Calculated properties

With r2SCAN ΔSCF on r2SCAN+rVV10 geometries, we obtain for an O atom (bonded to C, and to Si of the surface) of intact adsorbed dicobalt hexacarbonyl tert-butylacetylene on bare (010) surface of NiSi (space group Pnma, b < a and b < c) (coverage 0.44 per nm²) (remark: not checked against measurements; the thin slab distorts; the surface is metastable, as it has a lower form; partly dissociated, with a bond stretched by over 18%; a bond of the surface opens) a core-level O 1s binding-energy shift (relative to O bonded to C in gaseous CCTBA, after adding the adsorbate-free surface's work function) of -2.43 eV, an initial-state part of the O 1s shift (relative to O bonded to C in gaseous CCTBA, after adding the adsorbate-free surface's work function) of -0.08 eV and a final-state (screening) part of the O 1s shift (relative to O bonded to C in gaseous CCTBA, after adding the adsorbate-free surface's work function) of -2.35 eV. Calculations on a palladium substitutional on zirconium (Pd_Zr) in baddeleyite (ZrO2) (charge -3, spin 1/2, about C1 symmetry, nucleus: O with 2 Zr at 1.95 to 2.06 Å and 1 Pd at 2.09 Å, 2.09 Å from the atom with the most spin) with DFT-HSE06 yield an isotropic ¹⁷O hyperfine coupling a of -46.0 MHz, an axial ¹⁷O hyperfine coupling b (A∥ = a + 2b) of -6.03 MHz, a quadrupole coupling eQVzz/h of ¹⁷O of -1.68 MHz, a field-gradient asymmetry η of 0.31, a net spin on the atom (in its Voronoi cell) of 0.039 electrons and a net s spin on the atom (in its PAW sphere) of 0.005 electrons.